crystal; space group; case; theory; remark; result
Cs₂CaTe₂; Ibam, #72; -; r²SCAN; -; "mass per unit volume 3.68 g cm⁻³; energy above the convex hull of competing phases 33 meV per atom; atomisation energy per atom 3.09 eV atom⁻¹"
Fe₃TcO₈; C2, #5; -; HSE; -; theoretical minimum direct energy gap 1.42 eV
Mg6ZnFe17O31N; P1; -; r²SCAN; -; volume 10 A^3/atom
Y₂Ti₃B₂; Cm, #8; -; r²SCAN; -; ΔH_f -0.4 eV atom⁻¹
GaGePo; R-3m, #166; -; r2SCAN+rVV10; -; magnetic moment per atom 0.0 μ_B/atom
FeCoGe₂; R-3m, #166; -; r²SCAN; the magnetic order is undecided; magnetic moment per atom 1.0 μ_B/atom
Zn₃Sc₂N₄; R-3m, #166; -; r²SCAN; -; volume 11 A^3/atom
Mn₂PbAs₂; I4/mmm, #139; -; r²SCAN; -; ΔH_f -0.3 eV atom⁻¹
Cs₅CBr₄; P-1, #2; (101)-oriented surface; r²SCAN; -; E_surf 0.1 J m-2
Na₄TlNiO₃; P4/mmm, #123; -; r²SCAN; -; "shear modulus μ 14 GPa; modulus of elasticity 39 GPa"
CsCd4Fe5S12; P1; -; r²SCAN; -; "site magnetic moment (max.) 3.55 Bohr magnetons; J_s 0.00 T; lowest energy among non-FM spin configurations, referenced to FM -328 meV per magnetic atom"
Pt₃S₂; I2₁3, #199; -; r2SCAN+rVV10; -; "mass per unit volume 9.25 g cm⁻³; energy above the convex hull of competing phases 543 meV per atom; atomisation energy per atom 4.77 eV atom⁻¹; total DOS at the Fermi energy 0.44 per eV per atom"
nickel monocarbide; R-3m, #166; -; r2SCAN+rVV10; -; "mass per unit volume 6.60 g cm⁻³; energy above the convex hull of competing phases 161 meV per atom; atomisation energy per atom 6.15 eV atom⁻¹; total DOS at the Fermi energy 0.65 per eV per atom"
Ta₂CoB₂; P4/mbm, #127; -; GGA-PBEsol; the magnetic order is undecided; magnetic moment per atom 0.0 μ_B/atom
In₅W₈O₂₀; P2₁/c, #14; -; r²SCAN; -; volume 13 A^3/atom
TiAu₄; I4/m, #87; (121)-oriented surface; r²SCAN; -; workfunction 5.0 eV
Ni₃Pt₄; I4/mmm, #139; compare: mixture; RPBE against the same mixture relaxed again; -; RPBE formation energy with respect to the mixture of competing phases 0.0 meV per atom
YFeC; Imma; -; r²SCAN; -; magnetic moment per atom 0.0 μ_B/atom
YCuNiS₄; Pm, #6; -; r2SCAN+rVV10; -; magnetic moment per atom 0.0 μ_B/atom
AgMn₂AlTe₄; I-4, #82; (102)-oriented surface; r2SCAN+rVV10; -; E_surf 0.5 J m-2
MgNb₂N₄; Fd-3m, #227; -; r²SCAN; -; magnetic moment per atom 0.0 μ_B/atom
Tb₁₃Cr₃Ge₂Te₁₂; P4mm, #99; -; r²SCAN; "4f moments left out; the magnetic order is undecided"; magnetic moment per atom 0.1 μ_B/atom
MoMnSb₂; P-3m1, #164; -; r2SCAN+rVV10; -; ΔH_f 0.0 eV atom⁻¹
Ir₃Cu₅; R-3m, #166; -; r²SCAN; -; "mass per unit volume 14.50 g cm⁻³; energy above the convex hull of competing phases 55 meV per atom; atomisation energy per atom 5.05 eV atom⁻¹; total DOS at the Fermi energy 0.61 per eV per atom"